RPBE run on B1-TaN(111)/fcc-Ir(111) interface with N-terminated TaN, listed from the bottom up, matched at 3:4 surface cells, strained by up to 0.5%, each crystal's close-packed rows turned from the last one's by 30° (remark: the same calculation in r2SCAN missed its lab check; an idealized interface; a layer is distorted or partly rebuilt; counted to the lower form of the bare face) finished: work of adhesion between TaN (bottom) and Ir (top) = 3.11 J m-2